r2SCAN+rVV10 gives orthorhombic C2H7IN6 (space group Pna2_1) an enthalpy of formation of 0.0 eV atom⁻¹.

r2SCAN gives monoclinic ScZrFeGe2 (scandium zirconium iron germanide) (space group C2/m) (remark: metallic, and in good metals electrons carry most of the heat) a bulk/shear modulus ratio of 1.59, a longitudinal wave speed cL of 5.84 km/s, a transverse sound velocity of 3.42 km/s, a Debye velocity of 3.79 km/s, a Debye temperature TD of 436 K and a κph,min of 1.1 W/m·K.

r2SCAN+U+rVV10 gives monoclinic TlMn2InBr8 (thallium manganese indium bromide) (space group C2/m) an electron effective mass along the b axis of 1.1 m₀ and a me*[100] of 2.6 m₀.

r2SCAN+rVV10 gives orthorhombic CH5FO4PSc (space group P2_12_12_1) a P 3p electron count per atom (filled states) of 1.4, a band center ε_3p − E_VBM of occupied P states of -5.02 eV, an O 2p electron count per atom (filled states) of 5.0, a band center ε_2p − E_VBM of occupied O states of -2.50 eV, a F 2p electron count per atom (filled states) of 5.6 and a band center ε_2p − E_VBM of occupied F states of -3.55 eV.